Within PET-MAD-S 1.6 (machine-learned potential), a neutral Nb vacancy (site 1 of 5) in Nb14WZn (P4/mmm) (32-atom cell, from the pure elements) is found to have a formation energy of 2.36 eV.
Within PET-MAD-S 1.6 (machine-learned potential), a Pd(Pt)⁰ center in tetragonal Al4Ca2Pd3Pt (P-4m2, tetragonal) (40-atom cell, from the pure elements) is found to have a formation energy of 0.68 eV.
Pt8Zn3 (C2/m) was studied in PBEsol, where its near-Fermi-level density of states (DOS, window half-width ≈ 0.4 eV) equals 0.798 states/eV per atom.
triclinic BaSiTe3 (P-1, triclinic) was studied in MS0, where its volume per atom equals 38.7 Å³/atom.
monoclinic N5Zr4 (C2/m, monoclinic) was studied in r2SCAN, where its near-Fermi-level density of states (DOS, window half-width ≈ 0.2 eV) equals 0.214 states/eV per atom.
Within optB88-vdW, a neutral Sb-on-Ga antisite (next to 2 P and 2 Sb) in In3Ga3P2Sb4 (Cm) (36-atom cell, from the pure elements) (remark: doubtful: it includes the strain energy of another functional's geometry) is found to have a formation energy of 1.11 eV.
Within TPSS, a Hf(Zn) center in chalcopyrite zinc silicon phosphide (I-42d, tetragonal) (1 in 8) (remark: doubtful) is found to have a total magnetization of the cell of 0.316 μ_B and a highest spin moment of any atom of 0.119 μ_B.
Within vdW-DF3-opt2, a (1 1 0)-oriented surface of monoclinic Ni2Ti3Zr2 (C2/m, monoclinic) (14.3 Å film) (remark: doubtful: it includes the strain energy of another functional's geometry) is found to have a surface energy σ of 2.32 J/m^2.
Within BEEF-vdW, monoclinic AgCo5Cu2Ni4 (Cm, monoclinic) is found to have a near-Fermi-level density of states (DOS, window half-width ≈ 0.4 eV) of 1.043 states/eV per atom, a spin polarization P close to the Fermi level of -68.29 % and a highest spin moment of any atom of 1.674 μ_B.
monoclinic Co3Fe5Pt8 (Pm, monoclinic) was studied in EV93, where its near-Fermi-level density of states (DOS, window half-width ≈ 0.4 eV) equals 0.748 states/eV per atom, its spin polarization P close to the Fermi level equals -52.87 % and its highest spin moment of any atom equals 3.137 μ_B.
Within PBEsol, monoclinic Au4In3Sb2Sn3 (Cm, monoclinic) is found to have an a of 8.132 Å, a lattice constant b of 4.695 Å and a unit-cell edge length c of 15.65 Å.
triclinic Au5In6Sb4 (P1, triclinic) was studied in r2SCAN, where its near-Fermi-level density of states (DOS, window half-width ≈ 0.4 eV) equals 0.361 states/eV per atom.
The (100) surface of Zr5NbC5 (C2/m) (4.9 Å film) was studied in r2SCAN+SOC, where its workfunction equals 3.42 eV.
An Au(Zn) center (4-fold site) in orthorhombic GaPt4Sr2Zn3 (C222, orthorhombic) (1 in 9) was studied in PBEsol, where its substitution energy equals 0.64 eV.
A V(Ti)⁰ center (site 3 of 5) in monoclinic Ge5NiPt4Ti5 (Cm, monoclinic) (45-atom cell, from the pure elements) was studied in PBEsol (remark: doubtful), where its formation energy equals 4.32 eV.
Within PBEsol+SOC, a (11-20)-oriented surface of trigonal neodymium oxysulfide (P-3m1, trigonal) (3.9 Å film) is found to have a highest spin moment of any atom of 2.800 μ_B and a maximum absolute local orbital moment of 1.721 μ_B.
Within PBEsol, hexagonal ordered AlP0.5As0.5 (P-6m2, hexagonal) is found to have a near-Fermi-level density of states (DOS, window half-width ≈ 0.2 eV) of 0.220 states/eV per atom and a mean magnitude of the group velocity on the Fermi surface of 5.508 10⁵ m/s.
A S(Pb)⁰ center (site 1 of 2) in monoclinic PbSSeSn (Cm, monoclinic) (36-atom cell, from the pure elements) was studied in PET-OMAD-S (machine-learned potential), where its formation energy equals 2.03 eV.
The (11-20) surface of HfNbCS (P-6m2) (5.0 Å film) was studied in PBEsol, where its surface energy σ equals 2.33 J/m^2.
Within PBEsol, Co6AgCu7 (Amm2) is found to have a near-Fermi-level density of states (DOS, window half-width ≈ 0.4 eV) of 0.810 states/eV per atom, a spin polarization P close to the Fermi level of -54.58 % and a highest spin moment of any atom of 1.636 μ_B.
A Zn(Al) center (next to 6 Al, 4 Co and 4 Cu) in tetragonal Al5CoCu2Ni2 (P4mm, tetragonal) (1 in 20) was studied in PBEsol, where its near-Fermi-level density of states (DOS, window half-width ≈ 0.4 eV) equals 0.361 states/eV per atom, its spin polarization P close to the Fermi level equals 3.20 % and its highest spin moment of any atom equals 0.396 μ_B.
Within HSE03, a Pt(Pd) center in cubic BiPdSe (P213, cubic) (1 in 8) is found to have a near-Fermi-level density of states (DOS, window half-width ≈ 0.4 eV) of 0.354 states/eV per atom.
A V(Ge)⁰ center in tetragonal GePd2 (I4/mmm, tetragonal) (24-atom cell) was studied in HSEsol, where its near-Fermi-level density of states (DOS, window half-width ≈ 0.4 eV) equals 0.260 states/eV per atom.
Within PBEsol, a (0 1 0)-oriented surface of monoclinic BaCd2K2Te4 (C2/m, monoclinic) (9.2 Å film) is found to have an EA of 3.04 eV.